Calculated properties

[r2SCAN+U and HSE06] NiNb2O6 [P321, #150]: largest longitudinal e = 0.03 C/m², largest longitudinal d = 0.1 pC/N, largest shear d = 8.6 pC/N, size of hydrostatic d = 0.0 pC/N, largest longitudinal g = 0.5 mV m/N, largest thickness coupling k2 = 0.0 %
[r²SCAN] BiGaTeO6 [P312, #149]: largest longitudinal e = 0.43 C/m², largest longitudinal d = 3.8 pC/N, largest shear d = 8.2 pC/N, size of hydrostatic d = 0.0 pC/N, largest longitudinal g = 19.4 mV m/N, largest thickness coupling k2 = 0.4 %
[r2SCAN+rVV10 and r2SCAN] InAlSeS2 [Cmc21, #36]: largest longitudinal e = 0.26 C/m², largest longitudinal d = 3.7 pC/N, largest shear d = 8.6 pC/N, size of hydrostatic d = 0.6 pC/N, largest longitudinal g = 49.6 mV m/N, largest thickness coupling k2 = 0.5 %
[r2SCAN+U and HSE06] MnInAlF6 [P312, #149]: largest longitudinal e = 0.41 C/m², largest longitudinal d = 17.9 pC/N, largest shear d = 37.4 pC/N, size of hydrostatic d = 0.0 pC/N, largest longitudinal g = 189 mV m/N, largest thickness coupling k2 = 2.6 %
[r²SCAN] ScSnNbO6 [P42nm]: largest longitudinal e = 0.58 C/m², largest longitudinal d = 2.2 pC/N, largest shear d = 4.3 pC/N, size of hydrostatic d = 2.5 pC/N, largest longitudinal g = 8.9 mV m/N, largest thickness coupling k2 = 0.4 %
[r²SCAN] Li2GeO3 [Cmc21, #36]: largest longitudinal e = 1.09 C/m², largest longitudinal d = 11.1 pC/N, largest shear d = 13.7 pC/N, size of hydrostatic d = 1.3 pC/N, largest longitudinal g = 136 mV m/N, largest thickness coupling k2 = 11.4 %
[r²SCAN] MgZnF4 [Pnc2]: largest longitudinal e = 0.14 C/m², largest longitudinal d = 1.5 pC/N, largest shear d = 2.7 pC/N, size of hydrostatic d = 0.2 pC/N, largest longitudinal g = 25.2 mV m/N, largest thickness coupling k2 = 0.2 %
[r2SCAN+rVV10 and r2SCAN] ordered Mg0.5Zn0.5Te [Pmn21, #31]: largest longitudinal e = 0.07 C/m², largest longitudinal d = 1.4 pC/N, largest shear d = 2.5 pC/N, size of hydrostatic d = 0.1 pC/N, largest longitudinal g = 17.8 mV m/N, largest thickness coupling k2 = 0.1 %